Calculated properties

Crystal, Space group, System, Functional, Remark, Result
monoclinic HfO₂, P2₁/c, "interstitial Fe atom (Feᵢ), total spin moment of 3 μB in the +1 charge state and 2 μB in the 0 charge state", DFT (r2SCAN), "the carrier changes its orbital on the way; one vibration describes it poorly; such barriers missed their lab check, and real ones can be far lower", "ΔEb for e⁻ capture (Marcus), initial charge state +1 0.00 eV"
wurtzite AlN, P6₃mc, "complex formed by Al-site Ca and a missing Al atom (CaAl–VAl), net spin moment: 1 μB for charge -1, 2 μB for charge -2, metastable defect configuration for charge -2", DFT (r2SCAN), "the spin is unsure; a lower electronic state was found; the pair isn't bound at some charges; such barriers missed their lab check, and real ones can be far lower", "ΔEb for e⁻ capture (Marcus), initial charge state -1 0.00 eV; non-radiative hole-capture barrier by Marcus theory, starting from charge state -2 1.17 eV"